## CuMg₂Pt₃ (space group #164)
MACE-MPA-0 (machine-learned potential) results
ΔHf: -0.44 eV/atom